Simulation summary

rMGGAC predicts that a 2D sheet of triclinic HgHI [P1] (1L nanosheet) has an ionization energy of 6.38 eV.

HISS+SOC predicts that the monoclinic Rb4Au2O(010) surface [C2/m] (thickness t = 10.8 Å) has an ionization energy of 3.40 eV.

r2SCAN+D3(BJ) predicts that a 2D sheet of monoclinic SnPtS2Se2 [Cm] (N = 2 layers) (remark: doubtful) has an ionization energy of 5.39 eV.

DFT (PBEsol) gives the monoclinic Cs2AuCuSe2(010) surface [C2/m] (thickness t = 10.8 Å) an ionization energy of 2.08 eV.

SCAN predicts that the hexagonal CaO(10-11) surface [P6_3/mmc] (thickness t = 8.3 Å) has an ionization energy of 5.41 eV.

DFT (PBEsol) predicts that the orthorhombic V2Cr2GaSe8(110) surface [Imm2] (thickness t = 5.0 Å) has an ionization energy of 5.15 eV.

MS0 gives the orthorhombic RbSnCl3(010) surface [Amm2] (thickness t = 19.0 Å) (remark: doubtful: the cells may differ in a second way, such as a distortion that only some of them made, so their differences needn't come from the stated change) an ionization energy of 5.08 eV.

TM predicts that the trigonal CaAg2S2(11-20) surface [P-3m1] (thickness t = 6.2 Å) has an ionization energy of 4.78 eV.

SG4 gives the orthorhombic Cd4ZnS5(100) surface [Imm2] (thickness t = 6.1 Å) an ionization energy of 5.76 eV.

vdW-DF3-opt2 predicts that the orthorhombic Al2GeO5(001) surface [Cmcm] (thickness t = 14.2 Å) has an ionization energy of 8.18 eV.

HSEsol gives the tetragonal NaAuC2(110) surface [P4/mmm] (thickness t = 7.9 Å) an ionization energy of 6.15 eV.

DFT (r2SCAN) predicts that the orthorhombic In2PAs(100) surface [Pca2_1] (thickness t = 7.3 Å) has an ionization energy of 5.48 eV.

hybrid DFT (HSE06) predicts that a 2D sheet of InSbSe (remark: doubtful) has an ionization energy of 5.63 eV.

HSE12s predicts that the monoclinic Na2TiO3(001) surface [C2/c] (thickness t = 5.0 Å) has an ionization energy of 5.97 eV.

DFT (PBEsol) gives the orthorhombic Pb3SeTe2(001) surface [Immm] (thickness t = 13.4 Å) an ionization energy of 4.59 eV.

DFT (r2SCAN) gives the monoclinic Ta2NiGe(010) surface [P2_1/m] (thickness t = 5.4 Å) an ionization energy of 4.29 eV.

DFT (r2SCAN) predicts that the orthorhombic CdZn4S3Te2(100) surface [Imm2] (thickness t = 8.1 Å) has an ionization energy of 5.52 eV.

DFT (r2SCAN) gives the orthorhombic SrCuCo2F8(100) surface [Cmmm] (thickness t = 10.2 Å) an ionization energy of 5.90 eV.

TM predicts that the trigonal KGeO6I(11-20) surface [P312] (thickness t = 7.6 Å) has an ionization energy of 6.50 eV.

DFT (PBEsol) predicts that the (100) surface of Ca2Zr3O8 [C2/m] (10.5 Å film) has an ionization energy of 4.47 eV.

MGGAC predicts that the tetragonal SrScSb(100) surface [P4/nmm] (thickness t = 11.3 Å) has an ionization energy of 3.49 eV.

r2SCAN+rVV10 gives the hexagonal SiSn(11-20) surface [P6_3mc] (6.3 Å slab, dangling bonds saturated with H) an ionization energy of 5.21 eV.

HSEsol predicts that the orthorhombic CuBiSF2(100) surface [Cmcm] (thickness t = 7.7 Å) has an ionization energy of 6.54 eV.

HSE12 predicts that the orthorhombic MgCdS2(010) surface [Pna2_1] (thickness t = 4.1 Å) has an ionization energy of 7.26 eV.